First-principles data

formula, symmetry, case, method, remark, calculated band gap [eV]
InBi₂Te₄, "R3̄m, No. 166", -, HISS, -, 0.00
NiAlGe (110), "F4̄3m, No. 216", 3.9 Å slab, SG4, -, 0.00
Ag₃Cu (110), "P4/mmm, No. 123", 6.0 Å slab, HSE, -, 0.00
FeB₂, "P6₃/mmc, No. 194", -, PBEsol+SOC, -, 0.00
BaPdGa, "P2₁3, No. 198", -, LDA, -, 0.00
La₂NiGaSi₂, "Imm2, No. 44", -, HSE03, -, 0.00
LaLu₃Al₄O₁₂, "Im3̄m, No. 229", -, HSE, -, 4.72
Heusler MnFe2Al, Fm-3m, "(110) surface, 4.0 Å film", vdW-DF-cx, not the ground state, 0.00